When BaGaSbO (Pmn21) is calculated with evGW0, the calculated band gap is 1.93 eV.
When Ag2S (Cmcm) is calculated with r²SCAN+rVV10, the density-of-states mass of the electrons is 0.431 mₑ, the electron mass in the lightest direction is 0.14 mₑ, the electron mass in the heaviest direction is 0.909 mₑ, the electrons' distance to the next band at their edge is 0.38 eV, the density-of-states mass of the holes is 1.911 mₑ and the hole mass in the lightest direction is 0.242 mₑ. Measurements on Ag2S (β) find an electron mass of 0.23 m_e and a hole mass of 0.23 m_e.
We ran r2SCAN on LuFeCuGe2 (I-4m2) and found that its net moment is 0.00 μB per atom.
We ran HSE06 on Hg3Ge3Si5O17 (P1) and found that its calculated least direct gap is 3.21 eV.
We ran PBEsol on Pd8Pt11Zn5 (P4/mmm) and found that its energy of formation is -0.29 eV per atom.
When Na3H(CN2) (P63/mmc) is calculated with HSE06, the calculated band gap is 4.08 eV.
We ran phonons alone in r²SCAN, at 300 K on ThTe (Pm-3m) and found that its mean free path of electrons at 300 K in r2SCAN is 26.0 nm.
We ran r²SCAN+rVV10 on NaZnP (P63/mmc) and found that its lowest optical vibration is 68 cm⁻¹, its highest vibration at Γ, with the longitudinal shift is 395 cm⁻¹ and its frequency of Na in step with its own copies is 153 cm⁻¹.
When KSbH2 (C2) is calculated with r²SCAN+rVV10, the volume is 23.9 Å³ per atom.
When LiZn2BO4 (Pmn2_1) is calculated with r2SCAN, the energy of formation is -2.09 eV per atom.
When NASICON-type Na4Zr2Si3O12 is calculated with r²SCAN, of the electrons alone, at long wavelengths, the refractive index is 1.711 and the birefringence is 0.032. In the lab, it shows a refractive index of 1.715 (at 589 nm, middle principal value).
We ran r²SCAN+rVV10 on KBe2Br3Cl2 (C2) and found that its volume is 25.2 Å³ per atom.